According to PET-OMAD-S (machine-learned potential), CaMg2SbAs [P3m1, #156] (3 + 3 superlattice) has an energy of formation of -0.82 eV per atom. According to PBEsol, Nb2WCN2 [P3m1, #156] has an energy of formation of -0.90 eV per atom. At the r2SCAN level, Nb2HfCN2 [I4/mmm, #139] shows an energy of formation of -1.17 eV per atom. According to revPBE, HfWAlC [P-6m2, #187] has an energy of formation of -0.39 eV per atom.